r2SCAN gives Sr2PtSn intermetallic (P21/m) a mean Bader charge (Sr) of 1.35 e, a mean Bader charge (Pt) of -1.66 e and a mean Bader charge (Sn) of -1.03 e.